According to an optimally tuned hybrid (PBE-based), NH4NaLi2Lu3Be2F17 in R3 has a tuned share of exact exchange at short range of 45.5 % and a spread of the Wannier function that it's tuned on of 0.58 Å².
At the an optimally tuned hybrid (PBE-based) level, the beryllium zinc phosphide BeZn2P2 in P42/nmc shows a tuned share of exact exchange at short range of 24.7 % and a spread of the Wannier function that it's tuned on of 2.90 Å².